First-principles data

compound & space group & case & theory & remark & result & experiment \\
\hline
BaAl$_2$AgGe (barium aluminum silver germanide) & I4mm & - & r²SCAN & - & density 5.413 g/cm³; mean distance to the nearest neighbour 2.792 Å; lattice constant a 4.402 Å; lattice constant c 11.77 Å; mean distance from the Al site to its 4 nearest neighbours 2.673 Å & - \\
MoNbSiGe & Pmm2 & - & PBEsol & - & density 7.692 g/cm³; mean distance to the nearest neighbour 2.568 Å; lattice constant a 3.034 Å; lattice constant b 7.613 Å; lattice constant c 5.414 Å; mean distance from the Nb site to its 12 nearest neighbours 2.872 Å & - \\
YTiNi$_4$Ga$_2$ intermetallic & P$\bar{6}$m2 & - & r²SCAN & - & density 7.275 g/cm³; mean distance to the nearest neighbour 2.478 Å; lattice constant a 4.049 Å; lattice constant c 8.216 Å; mean distance from the Ti site to its 14 nearest neighbours 2.765 Å & - \\
chalcopyrite SnMgAs$_2$ & - & - & PBEsol & - & density 4.410 g/cm³; mean distance to the nearest neighbour 2.616 Å; lattice constant a 6.087 Å; lattice constant c 11.90 Å; mean distance from the Sn site to its 4 nearest neighbours 2.617 Å & - \\
Be$_2$CdZn$_2$Te$_5$ (beryllium cadmium zinc telluride) & I$\bar{4}$m2 & - & r²SCAN & - & density 5.460 g/cm³; mean distance to the nearest neighbour 2.580 Å; lattice constant a 4.232 Å; lattice constant c 30.54 Å; mean distance from the Be site to its 4 nearest neighbours 2.505 Å & - \\
La$_4$Ni$_3$PtBi$_4$ intermetallic & P$\bar{4}$3m & - & r²SCAN & - & density 9.431 g/cm³; mean distance to the nearest neighbour 2.923 Å; lattice constant a 6.771 Å; mean distance from Ni to its 8 nearest neighbours 2.920 Å; mean distance from Pt to its 8 nearest neighbours 2.969 Å & - \\
CdBeSeTe & Cc & - & PBEsol & - & density 5.587 g/cm³; mean distance to the nearest neighbour 2.391 Å; lattice constant a 8.331 Å; lattice constant b 8.330 Å; lattice constant c 6.910 Å; β of the conventional cell 125.6 ° & - \\
Li$_2$KPO$_3$S & Cm & - & r²SCAN & - & density 2.398 g/cm³; mean distance to the nearest neighbour 1.843 Å; lattice constant a 7.273 Å; lattice constant b 7.268 Å; lattice constant c 5.411 Å; β of the conventional cell 127.4 ° & - \\
PbSnCd$_2$Ge$_2$P$_2$As$_2$ & P1 & - & r²SCAN & - & density 6.144 g/cm³; mean distance to the nearest neighbour 2.524 Å; lattice constant a 6.379 Å; lattice constant b 6.550 Å; lattice constant c 6.651 Å; mean distance from Sn to its 4 nearest neighbours 2.706 Å & - \\
Na$_2$N$_3$Br & P4/mbm & - & HSE06 & - & density 2.663 g/cm³; mean distance to the nearest neighbour 2.022 Å; lattice constant a 5.545 Å; lattice constant c 6.810 Å; mean distance from the Na site to its 4 nearest neighbours 2.663 Å & - \\
magnesium orthogermanate & Fddd & - & r²SCAN & - & density 3.957 g/cm³; mean distance to the nearest neighbour 1.823 Å; lattice constant a 5.995 Å; lattice constant b 9.601 Å; lattice constant c 10.80 Å; mean distance from the Mg site to its 6 nearest neighbours 2.175 Å & Mg2GeO4 (olivine, Pnma): density 4.04 g/cm³ \\
alpha-quartz SiO2 & P3221 & - & r²SCAN & - & density 2.637 g/cm³; mean distance to the nearest neighbour 1.612 Å; lattice constant a 4.920 Å; lattice constant c 5.415 Å; shortest distance from Si to another atom 1.612 Å & density 2.65 g/cm³ (β-quartz (low-temperature, trigonal), 298 K), a = 4.913, c = 5.404 Å (quartz (low, below 573 C)) \\
ordered Sn$_{0.4}$Ge$_{0.6}$ & Imm2 & - & r²SCAN & - & density 5.474 g/cm³; mean distance to the nearest neighbour 2.582 Å; lattice constant a 4.260 Å; lattice constant b 4.275 Å; lattice constant c 30.34 Å; mean distance from Ge to its 4 nearest neighbours 2.583 Å & - \\
LiScNiSn intermetallic & F$\bar{4}$3m & - & PBEsol & - & density 6.251 g/cm³; mean distance to the nearest neighbour 2.704 Å; lattice constant a 6.246 Å; mean distance from the Sn site to its 8 nearest neighbours 2.704 Å & - \\
In4AlAs3Sb2 & Cm & - & r²SCAN & - & density 5.334 g/cm³; mean distance to the nearest neighbour 2.620 Å; lattice constant a 14.56 Å; lattice constant b 4.378 Å; lattice constant c 10.71 Å; β of the conventional cell 119.5 ° & - \\
In2AlGaS4 & C2 & - & PBEsol & - & density 4.053 g/cm³; mean distance to the nearest neighbour 2.441 Å; lattice constant a 9.810 Å; lattice constant b 8.014 Å; lattice constant c 5.927 Å; β of the conventional cell 126.9 ° & - \\
InGaSc2N4 & R3m & - & r²SCAN & - & density 4.915 g/cm³; mean distance to the nearest neighbour 2.047 Å; lattice constant a 3.407 Å; lattice constant c 33.31 Å; mean distance from the Sc site to its 4 nearest neighbours 2.094 Å & - \\
HfGe2TiO8 & Imm2 & - & r²SCAN & - & density 6.628 g/cm³; mean distance to the nearest neighbour 1.903 Å; lattice constant a 6.393 Å; lattice constant b 6.498 Å; lattice constant c 6.025 Å; mean distance from the Ge site to its 6 nearest neighbours 1.917 Å & - \\
SnHg$_4$Ge$_3$S$_4$ & P3m1 & - & PBEsol & - & density 7.669 g/cm³; mean distance to the nearest neighbour 2.673 Å; lattice constant a 7.766 Å; lattice constant c 5.253 Å; mean distance from the Ge site to its 6 nearest neighbours 2.738 Å & - \\
TaGeSi & Fdd2 & - & r²SCAN & - & density 10.12 g/cm³; mean distance to the nearest neighbour 2.563 Å; lattice constant a 4.863 Å; lattice constant b 8.685 Å; lattice constant c 8.754 Å; mean distance from the Ta site to its 10 nearest neighbours 2.772 Å & - \\
ZnHg$_3$STe$_3$ & R3m & - & r²SCAN & - & density 7.179 g/cm³; mean distance to the nearest neighbour 2.667 Å; lattice constant a 4.453 Å; lattice constant c 43.72 Å; mean distance from the Hg site to its 4 nearest neighbours 2.750 Å & - \\
PdSi$_2$P$_3$ & Imm2 & - & r²SCAN & - & density 3.858 g/cm³; mean distance to the nearest neighbour 2.260 Å; lattice constant a 3.547 Å; lattice constant b 11.31 Å; lattice constant c 5.483 Å; mean distance from the Pd site to its 4 nearest neighbours 2.343 Å & - \\
PtCuSb$_2$ (platinum copper antimonide) & P$\bar{3}$m1 & - & PBEsol & - & density 10.51 g/cm³; mean distance to the nearest neighbour 2.668 Å; lattice constant a 4.195 Å; lattice constant c 5.207 Å; mean distance from the Pt site to its 8 nearest neighbours 2.700 Å & - \\
MgCdB4 & Pmmm & - & r²SCAN & - & density 4.834 g/cm³; mean distance to the nearest neighbour 2.034 Å; mean distance from Mg to its 12 nearest neighbours 2.570 Å; mean distance from Cd to its 12 nearest neighbours 2.578 Å & - \\
Zr$_6$GaSb (zirconium gallium antimonide) & Pm$\bar{3}$ & - & r²SCAN & - & density 7.125 g/cm³; mean distance to the nearest neighbour 2.821 Å; lattice constant a 5.563 Å; mean distance from the Zr site to its 14 nearest neighbours 3.233 Å & - \\
La$_2$YMoO$_6$ (lanthanum yttrium molybdenum oxide) & P1 & - & r²SCAN & not the ground state & density 5.958 g/cm³; mean distance to the nearest neighbour 2.201 Å; lattice constant a 6.776 Å; lattice constant b 6.784 Å; lattice constant c 6.817 Å; mean distance from Y to its 6 nearest neighbours 2.305 Å & - \\
AlB2-type calcium disilicide & - & - & PBEsol & - & density 2.691 g/cm³; mean distance to the nearest neighbour 2.603 Å; lattice constant a 4.047 Å; lattice constant c 4.187 Å; mean distance from the Ca site to its 12 nearest neighbours 3.137 Å & CaSi2 (hexagonal, R-3m): density 2.456 g/cm³ \\
TaPt$_2$ intermetallic & Immm & - & r²SCAN & - & density 20.02 g/cm³; mean distance to the nearest neighbour 2.792 Å; lattice constant a 2.827 Å; lattice constant b 3.928 Å; lattice constant c 8.531 Å; shortest distance from Pt to another atom 2.791 Å & - \\
Mo$_2$Ge$_3$ (molybdenum germanide) & I4/mmm & - & r²SCAN & - & density 9.020 g/cm³; mean distance to the nearest neighbour 2.673 Å; lattice constant a 3.249 Å; lattice constant c 14.29 Å; mean distance from the Mo site to its 14 nearest neighbours 2.882 Å & - \\
CTi2 & P-3m1 & - & r²SCAN & - & density 4.492 g/cm³; mean distance to the nearest neighbour 2.113 Å; lattice constant a 3.059 Å; lattice constant c 4.915 Å; mean distance from the Ti site to its 3 nearest neighbours 2.113 Å & - \\
RbCs$_2$AsF$_6$ & Fm$\bar{3}$m & uniaxially strained by +0.8% along [110] & HSE06 & - & density 4.164 g/cm³; mean distance to the nearest neighbour 2.380 Å; shortest distance from Cs to its first shell of neighbours 3.356 Å; longest distance from Cs to its first shell of neighbours 3.406 Å; mean transverse strain -0.293 % & - \\
potassium magnesium orthovanadate & Cmcm & - & r²SCAN & - & density 3.180 g/cm³; mean distance to the nearest neighbour 1.868 Å; lattice constant a 5.644 Å; lattice constant b 9.210 Å; lattice constant c 7.165 Å; mean distance from the K site to its 4 nearest neighbours 2.562 Å & - \\